Calculated properties

Compound; System; Functional; Remark; Result
gaseous Mo(EtCp)(CO)(NO); name: carbonyl(ethylcyclopentadienyl)(nitrosyl)molybdenum; r2SCAN-D4//ωB97X-D3(BJ); "not checked against measurements; the double hybrid and the other functionals disagree"; "vertical ionisation energy (VIE) 7.04 eV; adiabatic ionisation energy 6.77 eV"
Si on P's site in free-standing monolayer phosphorene; -; dielectric-dependent range-separated hybrid r2SCAN; a charge is only barely stable; "ground-state charge for electron chemical potential at midgap 0.00 e; highest accessible stable charge state q 1 e; lower limit of the stable charge-state range -1 e"
aqueous conversion of [Sn(OH)(H2O)3]⁺ (seesaw, singlet) to [Sn(OH)(H2O)4]⁺ (square pyramidal, singlet); liquid water as the balancing species; ωB97M-V/SMD//B3LYP-D4 with 12 explicit outer waters and a learned potential's vibrations; "not checked against measurements; unsure by about 10 kJ/mol"; standard Gibbs energy change (ΔG°, 25 °C) 5.0 kJ mol⁻¹
formation of [La(HO2)2(H2O)5]⁺ from [La(HO2)(H2O)7]²⁺ and HO2⁻ with release of 2 H2O in aqueous solution; ligand, in any protonation state: peroxide; PBE0-D3(BJ)/SMD//B3LYP-D4 with no outer waters; "the same calculation in ωB97M-V/SMD missed its lab check; the method's mean absolute error on like measurements is 8.8 log units"; log₁₀ K_bind (25 °C) 8.8
reaction RhCp(CO)2* → Rh(CO)2* + (Cp)* on Rh(111) precovered with 5.1 H per nm²; supercell area of 1.57 nm²; harmonic transition-state theory on optB88-vdW//rev-vdW-DF2; "the same calculation in rev-vdW-DF2 missed its lab check on clean surfaces' barriers; only an estimate, as no saddle converged; may be too fast, as any rise to the separated fragments isn't counted; DFT didn't follow the whole path"; "log10 of the forward rate coefficient in s⁻¹ at 200 °C 7.4; log10 of the forward rate coefficient in s⁻¹ at 300 °C 8.3; log10 of the forward rate coefficient in s⁻¹ at 400 °C 9.0; log10 of the reactive sticking probability at 300 °C, assuming no blocking by the layer 0.0"
F-covered monoclinic HfO2(-111), 18.3 F atoms/nm²; reaction Hf* + 4 F* + Ga(NMe2)3(g) → Hf vacancy + HfF3(NMe2)(g) + GaF(NMe2)2(g) at a top Hf atom (originally bonded to already come out onto the surface, 6.3 Å from its site, and has 6 F), surface: rebuilt, cell area: 1.31 nm²; rev-vdW-DF2//r2SCAN+rVV10; "r2SCAN+rVV10 missed its lab check on which materials etch; the surface has many rebuilt forms, and lower ones may exist; the surface is metastable, as it has a lower form"; energy change of the overall reaction per etched atom 2.61 eV
an isolated pair of neutral He and Kr atoms; lowest electronic state found, spin-unrestricted; scalar-relativistic r2SCAN; -; "⟨S²⟩ at 0.07 Å 0.01; ⟨S²⟩ at 0.1 Å 0.51; ⟨S²⟩ at 0.125 Å 0.26; ⟨S²⟩ at 0.15 Å 0.00; ⟨S²⟩ at 0.2 Å 0.00; ⟨S²⟩ at 0.25 Å 0.00"
HBr-modified α-Al2O3(0001) (7.3 molecules/nm² adsorbed on the bare surface); reaction HBr(g) → HBr(surface, split or whole), 1.37 nm² supercell; RPBE//r2SCAN+rVV10; "not checked against measurements; a rebuilt layer, which a real surface needn't reach"; "average ΔE of reaction over the coverage range from zero to the present coverage -1.05 eV; mean ΔE_rxn from 5.1 nm⁻² up to this coverage 0.16 eV"
an isolated pair of neutral Ti and Ba atoms; lowest electronic state found, relative to the separate atoms; scalar-relativistic PBE0; not checked against measurements; "E_int at R = 0.7 Å 635.0 eV; E_int at R = 0.8 Å 401.5 eV; E_int at R = 0.9 Å 265.0 eV; E_int at R = 1 Å 175.2 eV; E_int at R = 1.1 Å 115.2 eV; E_int at R = 1.2 Å 77.37 eV"
MgCl2(10-14); reaction MgBr2* → Mg vacancy + MgBr2(g) at a top Mg atom (originally bonded to 5 Cl), 1.56 nm² supercell; HSE06-D3(BJ)//r2SCAN+rVV10; not checked against measurements; E_des(etch product) 3.41 eV
elementary step Al(N(CH3)2)Cl* → N(CH3)2* + AlCl* over RhAl(110) (Al/Rh-terminated); -; RPBE//rev-vdW-DF2; -; activation energy (Ea) relative to the adsorbed reactant state 0.82 eV
pair of neutral Ca and Xe atoms in vacuum; lowest potential curve found, separated-atom asymptote set to zero; scalar-relativistic r2SCAN; not checked against measurements; "E_int at R = 1.2 Å 95.72 eV; E_int at R = 1.3 Å 68.70 eV; E_int at R = 1.4 Å 50.10 eV; E_int at R = 1.5 Å 36.83 eV; E_int at R = 1.6 Å 26.75 eV; E_int at R = 1.8 Å 14.25 eV"
Te-alloyed anatase TiO2 with 2 Te on the Ti sublattice per 8 formula units; one SQS supercell relaxed to zero stress, P-1 symmetry, parent anatase axes, a ≤ b; r2SCAN+rVV10; not checked against measurements; "unit-cell edge length a 3.773 Å; b 3.864 Å; lattice parameter c 10.745 Å; Vf.u. 38.68 Å³; maximum absolute deviation of the lattice angles α, β, γ from 90° 6.6 degrees"
gaseous BMe3(AsH3)⁺; doublet, cation of: (arsine)trimethylboron; ωB97X-D3(BJ); -; "maximum Hirshfeld spin population on a single CH3 ligand 0.66; Hirshfeld spin population on the arsine ligand 0.04"
wurtzite AlN with B on 25% of the cation sites, with the dopants filling whole columns along c; stress-free, Al36B12N48 cell; PBEsol; -; piezoelectrically stiffened longitudinal sound velocity along the c axis 10.80 km/s
the reaction Al(CH3CH(CH2)CH3)2* + TiBr4* → Al(CH3CH(CH2)CH3)2Br* + TiBr3* on Al-terminated γ-TiAl(110); -; r2SCAN+rVV10//rev-vdW-DF2; "this method puts whole depositions too far uphill; the energy of spin polarization is rev-vdW-DF2's; the slab's lower magnetic state isn't used"; reaction energy for separately adsorbed reactants and products 0.23 eV